Computed values

Compound	Symmetry	System	Method	Remark	Result
ZrO2:Ti (Pca2₁, Ti on 6.25% of cation sites)	-	(111) film biaxially strained by 0%, one Zr30Ti2O64 SQS, P reversal in 32 f.u., lowest path found, path unconstrained	r2SCAN+rVV10	not checked against measurements	transition-state energy for polarization switching, relative to the initial polar state 30.2 meV per formula unit
a-InGaZnO4	-	O atom (neighbours Zn at 1.95 Å (which has 4 O), Zn at 1.98 Å (3 O), In at 2.08 Å (5 O), Zn at 2.23 Å (5 O); 2.74 Å from the defect) at an O vacancy holding one H (charge -1; as H on metal; the missing O was bonded to 2 In, 1 Ga and 1 Zn; nearest metals In at 1.6 Å, In at 2.0 Å, Zn at 2.2 Å, Ga at 3.3 Å and Ga at 3.4 Å)	LAK ΔSCF on r2SCAN geometries	not checked against measurements; a learned potential made the glass; metals trap two of the electrons, and in HSE06 such forms are almost never as stable as charge +1; without the cell's charged background, about 0.2 eV higher per unit of positive charge	oxygen 1s core-level binding energy minus its mean value in the film without defects -0.35 eV
acetylacetone (enol) adsorbed on amorphous Al2O3 with 7.2 OH per nm²	-	coverage 0.90 per nm², intact	ωB97M-V//r2SCAN+rVV10	not checked against measurements; one small patch, and a learned potential made the glass; the surface is metastable, as it has a lower form	energy of adsorption, negative when adsorption is favorable -1.51 eV
wurtzite-type AlN doped with zinc on 4.17% of the cation sites and oxygen on 4.17% of the anion sites	-	zero stress, one Al46Zn2N46O2 special quasirandom structure (SQS)	r2SCAN+rVV10	-	average Z*_Born(Al) for directions perpendicular to c 2.54 e; mean Z*33 of Al (3 ∥ c) 2.68 e; average Z*_Born(Zn) for directions perpendicular to c 1.75 e; mean Z*33 of Zn (3 ∥ c) 1.96 e; average Z*_Born(N) for directions perpendicular to c -2.51 e; mean Z*33 of N (3 ∥ c) -2.66 e
α-quartz SiO2	P3221	Fe on Si's site, charge 0, spin 2, about C2 symmetry, nucleus: Si with 4 O at 1.61 to 1.62 Å, 3.13 Å from the atom with the most spin, mean of 2 alike	HSE	-	Voronoi spin population of the atom 0.012 electrons; net s-electron spin within the atom's projector augmented-wave sphere 0.003 electrons; local p-channel spin population (PAW-sphere projection) 0.006 electrons; d-projected spin magnetization within the atom's PAW sphere 0.004 electrons
gas-phase ion-pair formation e⁻ + HfCl(OMe)3 → Hf(OMe)3⁺ + Cl⁻ + e⁻	-	-	PBE0-D3(BJ)//ωB97X-D3(BJ)	not checked against measurements	0 K thermochemical threshold energy 7.79 eV
Si–N bond-breaking reaction between HF and Si(NHSiH3)2(NH2)-NH2 (silicon nitride in the cluster approximation) under aqueous conditions	-	plus 3 explicit H2O, etchant conc. 1 M, proceeding associatively	ωB97M-V/SMD//B3LYP-D4	this method missed its lab check	ΔE_elec of the reactant complex vs. separated reactants -59.8 kJ mol⁻¹; ΔE_elec of TS1 (Si-F formation) vs. separated reactants -54.2 kJ mol⁻¹; electronic energy of formation of the first intermediate (adduct) from the isolated reactants -118.1 kJ mol⁻¹; Eel(INT2, adduct) − Eel(separated reactants) -117.7 kJ mol⁻¹; ΔE_elec of the Si–N bond-breaking transition state TS2 vs. separated reactants -81.7 kJ mol⁻¹; electronic energy of the post-reaction complex with respect to the separated reactants -162.8 kJ mol⁻¹
one La atom inserted into an a-C:H network containing 36% hydrogen	-	q = 0, ensemble mean over amorphous models, lowest-energy site in each	r2SCAN+rVV10 on r2SCAN geometries	not checked against measurements; the glass is a bond-switching model; the glass settled further in some cells	E_sol vs. bulk La 0.09 eV; solution energy relative to a free La atom -4.13 eV
the gas-phase reaction Mo(acac)3 + H2 → MoH(acac)2 + Hacac	-	acac: acetylacetonato	PBE0-D3(BJ)	not checked against measurements	reaction enthalpy change, ΔH_rxn (298 K) 172.9 kJ mol⁻¹; reaction entropy change at 298 K, 1 bar 97 J/(mol K)
Si0.5Ge0.5(100)-(2×1), with one H on each dimer atom	-	surface Si atom (bonded to Si and Ge, and to 2 O of the adsorbate; 0.1 Å above the adsorbate-free surface's top heavy atom) beside reacted H2O2 (split into 2 × OH (on Si)), coverage 0.82 per nm²	r2SCAN ΔSCF on r2SCAN+rVV10 geometries	one random arrangement of the alloy; other products may be lower	EB(Si 2p3/2) (adsorbate-free surface E_vac = 0, calibrated to one experimental line) 105.53 eV; Si 2p3/2 CLS relative to the substrate component 1.57 eV; initial-state term of ΔEB(Si 2p3/2) relative to the substrate line 0.72 eV; Si 2p3/2 final-state shift vs. the substrate line 0.85 eV
W	Im-3m	Mo on W's site at the 1/2⟨111⟩ screw dislocation, Burgers vector 1/2⟨111⟩, line along ⟨111⟩, one defect per 8.2 Å of line	RPBE on PBEsol geometries	the same calculation in r2SCAN missed its lab check	binding energy to the dislocation (positive = attractive) 0.05 eV
amorphous indium-zinc oxide (1:1 In:Zn)	-	O atom (of a hydroxyl; neighbours Zn at 2.06 Å (which has 4 O), In at 2.28 Å (6 O), In at 2.29 Å (6 O); H at 0.972 Å; 0.97 Å from the defect) at interstitial H (charge +1; as a hydroxyl; nearest metals Zn at 2.5 Å, In at 2.6 Å, In at 2.6 Å, Zn at 2.6 Å and Zn at 2.9 Å), convolved with a 1 eV broadening function, energies calibrated on the observed peak of ZnO	r2SCAN with a full core hole	such values missed their lab check; a learned potential made the glass; includes a lasting rearrangement of the glass	photon energy at which the O K-edge absorption cross section first reaches 0.25 Mb 533.55 eV; O K-edge absorption centroid position in the 528–548 eV window 539.16 eV; O K-edge XAS peak position (1st of 2 peaks) 535.5 eV; hν at the 2nd of 2 O K-edge absorption maxima 538.9 eV